Calculations on Y6AsBi3Sb2 (space group C2) (+3% uniaxial strain along [100]) with DFT (PBEsol) yield a volume of 28.8 Å³ per atom.